monoclinic Pb4Se3S (space group Cm, no. 8); optB88-vdW; hole mass (harmonic mean over directions) 0.786 m_e
Cs3KAu2P2 (space group Pm); vdW-DF; formation energy -0.63 eV/atom
trigonal MgHg2S3 (space group P3m1, no. 156); PET-OMAD-S (machine-learned potential); bulk modulus 58 GPa
TiCu3S4 (space group I-42m); DFT (r2SCAN); formation energy -0.76 eV/atom